Simulation summary

Cu$_{2}$CoSnS$_{4}$ in I$\bar{4}$2m, Cu$_\text{i}$ migration, ion charge: 1, path: the easiest that leads in all three directions / r²SCAN on a learned potential's paths / 3D migration barrier: 0.23 eV
WC-type NbN in P$\bar{6}$m2, nitrogen vacancy (v$_\text{N}$) diffusion, path: the easiest that leads in all three directions / r²SCAN on a learned potential's paths / 3D migration barrier: 6.14 eV
alpha-ZnP2 in P43212, Zn migration by the vacancy mechanism, charge: 2, path: the easiest that leads in all three directions / r²SCAN on a learned potential's paths / 3D migration barrier: 1.61 eV
beta-K2SO4-type Ba$_{2}$SiO$_{4}$, barium vacancy (v$_\text{Ba}$) diffusion, ion charge: 2, path: the easiest that leads in all three directions / r²SCAN on a learned potential's paths / 3D migration barrier: 1.90 eV
MoB in I4$_{1}$/amd, boron vacancy (v$_\text{B}$) diffusion, path: the easiest that leads in all three directions / r²SCAN on a learned potential's paths / 3D migration barrier: 4.66 eV
Li$_{2}$SnSe$_{3}$ in Cc, lithium vacancy (v$_\text{Li}$) diffusion, ion charge: 1, path: the easiest that leads in all three directions / r²SCAN+rVV10 on a learned potential's paths / 3D migration barrier: 0.46 eV
zircon-type BiVO$_{4}$, O$_\text{i}$ migration, path: the easiest that leads in all three directions / r²SCAN on a learned potential's paths / 3D migration barrier: 1.17 eV
CaScO(BO$_{3}$) in Pnma, calcium vacancy (v$_\text{Ca}$) diffusion, ion charge: 2, path: the easiest that leads in all three directions / r²SCAN on a learned potential's paths / 3D migration barrier: 4.09 eV